DFT results

crystal  space group  theory  ΔE relative to P63/mmc [meV/atom]
rutile titanium dioxide  P42/mnm, No. 136  DFT (r2SCAN)  -137.5